DFT results

PBEsol gives the (101) surface of CrCo5Al4 (P4/mmm) (11.1 Å film) a surface energy per unit area of 3.09 J/m².